Computed values

[DFT-HSE06] C dangling bond (backed by three C, a C on a Si site of the top layer) with Sb in place of the C near the interface of SiO2 on the polar faces of 4H-SiC (model 4), depth 1.1 Å in the 4H-SiC, SiO₂ on Si-face (0001), interface 1 (remark: one site in one model; shallow levels aren't counted): lowest-energy charge state throughout the 4H-SiC gap = 0.00 e